Simulation summary

Calculations on the 180° domain wall on (31-40) in wurtzite BN (an IDB* with a kink every 3½ cells, whose step moves those kinks, at -2% biaxial strain across the polar axis) with HSE06 on r2SCAN+rVV10 geometries (remark: not checked against measurements; small changes of the gap are unreliable) yield a theoretical electronic band gap (of a single domain, on the supercell's k-mesh) of 6.44 eV, a theoretical electronic band gap (with the walls, on the supercell's k-mesh) of 6.40 eV, a valence-band edge shift with respect to the single domain of -0.01 eV and a ΔE_c relative to a single domain of -0.05 eV.